At the optB88-vdW on rev-vdW-DF2 geometries level, an ordered monolayer of the silanetriol C12H12O3Si (O-H* + R-Si(OH)3 → O-Si(OH)2R* + H2O, R = biphenyl-4-yl) on β-Si3N4(0001) with 6.0 OH and 6.0 NH per nm² (2 molecules per nm², 1 per cell) (remark: not checked against measurements; the silanes aren't cross-linked) shows a monolayer formation energy per molecule from the uncoated substrate and the vapor (negative values favorable) of -1.62 eV.
At the r²SCAN+rVV10 on rev-vdW-DF2 geometries level, an ordered monolayer of the phosphonic acid C12H11O3P (R-PO(OH)2 → RPO3H* + ½ H2, R = biphenyl-4-yl) on clean ruthenium (0001) surface (grafting density 3.97 molecules/nm², 2 per simulation cell) (remark: not checked against measurements) shows a monolayer formation energy per molecule from the uncoated substrate and the vapor (negative values favorable) of -3.00 eV and a work function of the bare surface of 5.17 eV.
According to BEEF-vdW on rev-vdW-DF2 geometries, an ordered monolayer of the thiol C2H6S (R-SH → RS* + H*, R = ethyl, H* on a surface anion) on bare monoclinic WO3(001) (3.69 molecules per nm², 2 per cell) (remark: not checked against measurements; protons moved, so the layer isn't quite the equation's product) has a monolayer formation energy per molecule from the uncoated substrate and the vapor (negative values favorable) of -0.68 eV.
According to BEEF-vdW on rev-vdW-DF2 geometries, an ordered monolayer of the phosphonic acid C10H6F17O3P (R-PO(OH)2 → RPO3H* + ½ H2, R = 1H,1H,2H,2H-perfluorodecyl) on uncoated TiN(100) substrate (grafting density 2.8 molecules/nm², 1 per simulation cell) (remark: not checked against measurements) has a monolayer formation energy per molecule from the uncoated substrate and the vapor (negative values favorable) of -3.40 eV and a work function of the bare surface of 3.15 eV.